Simulation summary

* gaseous TiCl(NMe2)2, name: chlorobis(dimethylamido)titanium: r2SCAN-D4//ωB97X-D3(BJ) (remark: not checked against measurements) vertical ionization energy 6.39 eV, adiabatic ionization energy 6.29 eV, vertical electron affinity 0.10 eV
* gaseous TeOF4, name: tetrafluorooxotellurium: r2SCAN-D4//ωB97X-D3(BJ) (remark: not checked against measurements) vertical ionization energy 12.56 eV, adiabatic ionization energy 11.72 eV, vertical electron affinity 2.19 eV, anion vertical detachment energy 4.94 eV
* gaseous InMe2(OCH2CF3), name: dimethyl(2,2,2-trifluoroethoxo)indium: ωB97M-V//ωB97X-D3(BJ) (remark: not checked against measurements) vertical ionization energy 9.54 eV, adiabatic ionization energy 8.68 eV, adiabatic electron affinity 0.75 eV, anion vertical detachment energy 1.80 eV
* gaseous TeCl(NMe2), name: chloro(dimethylamido)tellurium: B2GP-PLYP-D3(BJ)//ωB97X-D3(BJ) (remark: not checked against measurements) vertical ionization energy 8.23 eV, adiabatic ionization energy 7.81 eV, vertical electron affinity 0.18 eV, adiabatic electron affinity 1.51 eV, anion vertical detachment energy 2.86 eV
* gaseous InBr3(NHMe2), name: tribromo(dimethylamine)indium: r2SCAN-D4//ωB97X-D3(BJ) (remark: not checked against measurements) vertical ionization energy 9.34 eV, adiabatic ionization energy (the cation is in loosely held pieces) 8.80 eV, vertical electron affinity 0.35 eV, adiabatic electron affinity 1.63 eV, anion vertical detachment energy 2.59 eV
* gaseous In(SiCl3)Cl2, name: dichloro(trichlorosilyl)indium: B2GP-PLYP-D3(BJ)//ωB97X-D3(BJ) (remark: not checked against measurements) vertical ionization energy 10.31 eV, adiabatic ionization energy 9.56 eV, vertical electron affinity 1.06 eV, adiabatic electron affinity 2.37 eV, anion vertical detachment energy 3.39 eV
* gaseous TeBr, name: tellurium monobromide: CCSD(T)//ωB97X-D3(BJ) (remark: not checked against measurements) vertical ionization energy 8.68 eV, adiabatic ionization energy 8.67 eV, vertical electron affinity 2.20 eV, adiabatic electron affinity 2.35 eV, anion vertical detachment energy 2.37 eV
* gaseous BMe(OH), name: hydroxo(methyl)boron: B2GP-PLYP-D3(BJ)//ωB97X-D3(BJ) (remark: not checked against measurements) vertical ionization energy 7.70 eV, adiabatic ionization energy 6.14 eV, adiabatic electron affinity 0.06 eV, anion vertical detachment energy 0.30 eV
* gaseous MnF4, name: manganese tetrafluoride: PBE0-D3(BJ)//ωB97X-D3(BJ) (remark: not checked against measurements; the double hybrid and the other functionals disagree) vertical ionization energy 12.78 eV
* gaseous SiCpF3, name: (cyclopentadienyl)trifluorosilane: PBE0-D3(BJ)//ωB97X-D3(BJ) (remark: not checked against measurements) vertical ionization energy 8.92 eV, adiabatic ionization energy 8.55 eV
* gaseous GaBrI, name: bromoiodogallium: B2GP-PLYP-D3(BJ)//ωB97X-D3(BJ) (remark: not checked against measurements) vertical ionization energy 8.43 eV, adiabatic ionization energy 7.53 eV, adiabatic electron affinity 3.08 eV
* gaseous Ga(NMe2), name: (dimethylamido)gallium: ωB97M-V//ωB97X-D3(BJ) vertical ionization energy 7.93 eV
* gaseous Zr(vinyl)4, name: tetravinylzirconium: PBE0-D3(BJ)//ωB97X-D3(BJ) (remark: not checked against measurements) vertical ionization energy 8.59 eV, adiabatic ionization energy (the cation is rearranged) 4.93 eV, adiabatic electron affinity 0.75 eV, anion vertical detachment energy 1.06 eV
* gaseous NiOF, name: fluorooxonickel: CCSD(T)//ωB97X-D3(BJ) (remark: not checked against measurements) vertical ionization energy 12.24 eV, vertical electron affinity 3.09 eV, adiabatic electron affinity 3.10 eV, anion vertical detachment energy 3.21 eV
* gaseous Al(SH)2, name: bis(sulfanyl)aluminium: PBE0-D3(BJ)//ωB97X-D3(BJ) (remark: not checked against measurements) vertical ionization energy 8.07 eV, adiabatic ionization energy 7.24 eV, vertical electron affinity 1.43 eV, adiabatic electron affinity 1.88 eV, anion vertical detachment energy 2.22 eV
* gaseous Mn(OH)2, name: dihydroxomanganese: B2GP-PLYP-D3(BJ)//ωB97X-D3(BJ) (remark: not checked against measurements; spin-contaminated) vertical ionization energy 10.08 eV, vertical electron affinity 0.45 eV, adiabatic electron affinity 0.60 eV, anion vertical detachment energy 0.71 eV
* gaseous GeCl2(OH2), name: aquadichlorogermanium: B2GP-PLYP-D3(BJ)//ωB97X-D3(BJ) (remark: not checked against measurements) vertical ionization energy 9.87 eV, adiabatic ionization energy 9.06 eV, adiabatic electron affinity (the anion is in loosely held pieces) 1.34 eV, anion vertical detachment energy (the anion is in loosely held pieces) 2.04 eV
* gaseous Ru(CO)4(SMe2), name: tetracarbonyl(dimethyl sulfide)ruthenium: PBE0-D3(BJ)//ωB97X-D3(BJ) (remark: not checked against measurements) vertical ionization energy 7.74 eV, adiabatic ionization energy 6.79 eV, adiabatic electron affinity (the anion is in loosely held pieces) 1.04 eV, anion vertical detachment energy (the anion is in loosely held pieces) 3.04 eV
* gaseous BH2(NMe2), name: (dimethylamino)borane: B2GP-PLYP-D3(BJ)//ωB97X-D3(BJ) vertical ionization energy 9.63 eV
* gaseous SbH2(tBu), name: (tert-butyl)dihydridoantimony: r2SCAN-D4//ωB97X-D3(BJ) (remark: not checked against measurements) vertical ionization energy 8.50 eV, adiabatic ionization energy 8.05 eV
* gaseous Pt(CO)3, name: tricarbonylplatinum: B2GP-PLYP-D3(BJ)//ωB97X-D3(BJ) (remark: not checked against measurements) vertical ionization energy 9.51 eV, vertical electron affinity 1.09 eV, adiabatic electron affinity 1.33 eV, anion vertical detachment energy 1.37 eV
* gaseous Ir(O2CH)2, name: bis(formato)iridium: B2GP-PLYP-D3(BJ)//ωB97X-D3(BJ) (remark: not checked against measurements) vertical ionization energy 8.83 eV, adiabatic ionization energy 8.75 eV, vertical electron affinity 1.48 eV
* gaseous SiCl2(NH2), name: amidodichlorosilicon: B2GP-PLYP-D3(BJ)//ωB97X-D3(BJ) (remark: not checked against measurements) vertical ionization energy 8.22 eV, adiabatic ionization energy 6.96 eV, vertical electron affinity 1.08 eV, adiabatic electron affinity 2.16 eV, anion vertical detachment energy 3.20 eV
* gaseous POCl3, name: phosphoryl chloride: B2GP-PLYP-D3(BJ)//ωB97X-D3(BJ) (remark: not checked against measurements) vertical ionization energy 11.92 eV, adiabatic ionization energy 11.11 eV, adiabatic electron affinity 1.65 eV, anion vertical detachment energy 3.49 eV